[r²SCAN] amorphous InGaZnO4 (cooled at 270 K/ps), O atom (bonded to 1 In, 1 Ga and 2 Zn; to 1 In, 1 Ga and 1 Zn without the defect; 3.95 Å from the defect) at an O vacancy holding one H (charge +1; as H on metal; the missing O was bonded to 1 In, 1 Ga and 2 Zn; nearest metals Ga at 1.9 Å, Zn at 2.0 Å, In at 2.1 Å, Zn at 2.6 Å and Ga at 3.5 Å) (remark: such values missed their lab check; a learned potential made the glass): ¹⁷O QCC (C_Q) = 1.42 MHz, EFG tensor asymmetry = 0.84